Simulation summary

r²SCAN+rVV10 gives the etch step (*O)SiF3 + HF(g) + NH3(g) → *OH + NH3(g) + SiF4(g) (HF breaking the last Si-O back bond, with NH3 as the proton's relay; once the site has reacted with 1 HF) on amorphous SiO₂ with an areal fluorine density of 4.1 atoms/nm² (at the Si that starts bonded to F at 1.56, F at 1.57, F at 1.57 and O at 1.61 Å, whose 1.61 Å bond breaks, 1.45 nm² cell) (remark: one edge is a state of the slab's back; one patch of a glass that a learned potential made; one site of one small amorphous model; the surface is metastable, as it has a lower form) a computed pre-reaction bandgap of the thin slab with surface states of 6.46 eV and a computed thin-slab band gap including surface states after the reaction step and removal of any gaseous product of 6.42 eV.